MACE-MPA-0 (machine-learned potential) predicts that tetragonal Fe1 Pt6 W1 in P4/mmm, #123 has a Θ_D (elastic) of 318.1 K.
PBEsol gives Ba2UCdO6 in Fm-3m a Θ_D (elastic) of 329.9 K.